Computed values

* Cu2 In2 Mg1 S5(71-2) slab (Cm, monoclinic): r²SCAN+rVV10 specific surface energy 0.70 J/m2
* Ru4 Sc3 Ta1(104) slab (I4/mmm, tetragonal): r2SCAN specific surface energy 2.52 J/m2
* Bi4As2Se3 (P-3m1): r2SCAN bulk modulus 30 GPa
* Nb2 Ni1 Si2(112) slab (Immm, orthorhombic), spin-restricted: r2SCAN work function 4.59 eV
* BaGeSi3O9 (P-6c2): r2SCAN lattice thermal conductivity along the most conductive direction at 300 K (r2SCAN) 6.72 W/(m·K)
* potassium hydrogen sulfide(100) slab (P2_1/m, monoclinic): r2SCAN specific surface energy 0.20 J/m2
* Sr2SbBr (R-3m): perturbation theory (r²SCAN) ion-clamped dielectric constant passed to AMSET 5.7
* AgBe2AlTe4 (I-42m): HSE06+D3 calculated direct gap Eg^dir 2.60 eV, ρ_calc 5.50 g cm⁻³, formation energy ΔEcp relative to the most competing phases 47 meV/atom
* Au2Cd3 (P-3m1): r2SCAN calculated bandgap 0.00 eV
* Ba3 Cr2 Se6 (R-3c, rhombohedral): r2SCAN E(lowest collinear) − E(spin spiral) 0.2 meV per magnetic atom
* Co5 La12 Ru1 (C2/m, monoclinic): r²SCAN+rVV10 ρ_calc 6.34 g cm⁻³, formation energy ΔEcp relative to the most competing phases 127 meV/atom, cohesive energy Ec 4.52 eV per atom, DOS at the Fermi level 1.02 per eV per atom
* Cu3Ru4O12 (Im-3), (321) surface: r2SCAN specific surface energy 1.53 J/m2
* P2 Sr1 Zn2 (P-3m1, trigonal): G₀W₀@r²SCAN (with r²SCAN's spin-orbit coupling added) minimum vertical band gap from one-shot GW with spin-orbit coupling 1.90 eV, calculated direct QP gap minus fundamental QP gap (G_0W_0, SOC included) 0.25 eV
* MoTeSe (P-3m1): r²SCAN+D4 magnetization M 0.00 μ_B/atom
* Cd4ZnO5 (Cmc21), temperature: 300: Boltzmann equation in r²SCAN BTE-calculated mean phonon thermal conductivity κph at 300 K using the r²SCAN functional 5.06 W/(m·K), smallest eigenvalue of the κL tensor at 300 K (r2SCAN-BTE) 3.59 W/(m·K), κL,max/κL,min at 300 K (r2SCAN, BTE) 1.97, mean fractional phonon linewidth ⟨Γ/ω⟩ at T = 300 K from r²SCAN 1.6 %
* quartz-type aluminium arsenate: r²SCAN+rVV10 enthalpy of formation -2.21 eV per atom; vs measured: formation enthalpy = -1431.1 kJ/mol (298.15 K)